Calculated properties

formula & space group & system & method & remark & result \\
\hline
Pb₂H₂Cl₄ & P2₁/c, monoclinic & - & r2SCAN+rVV10 & doubtful & length of lattice vector c 9.101 Å \\
urea phase IV (CH₄N₂O) & - & under an applied pressure of 1 GPa & rVV10 & - & length of lattice vector c 4.685 Å; crystal density 1.632 g/cm^3; mean nearest-neighbour (NN) spacing 1.084 Å; min. N–1NN distance 1.020 Å; maximum distance from N to its first-shell neighbors 1.020 Å \\
Ga₂S₂Te & Immm, orthorhombic & - & DFT-r2SCAN & doubtful: two programs disagree under PBEsol & length of lattice vector c 12.20 Å \\
MgPb₄S₅ & R-3m, rhombohedral & ε_[11-20] = -1.5%, uniaxial & DFT-HSE06 & - & length of lattice vector c 51.15 Å; crystal density 6.863 g/cm^3; mean nearest-neighbour (NN) spacing 2.870 Å; min. Mg–1NN distance 2.697 Å; maximum distance from Mg to its first-shell neighbors 2.760 Å; mean strain normal to the load axis 0.483 % \\